Calculated properties

monoclinic AlGa5N6 (Pm), neutral interstitial O, pure-element reservoirs, 24-atom supercell by r2SCAN meta-GGA -> energy of formation 1.57 eV